* a-HfO2–La2O3–SiO2 (81.3 mol% HfO2, 9.9 mol% La2O3, 8.8 mol% SiO2): r2SCAN+rVV10 (remark: a learned potential made the glass) density 8.333 g/cm³, Young's modulus 132 GPa, mean coordination of the cations 6.38, mean bond length 2.169 Å, formation energy -3.70 eV/atom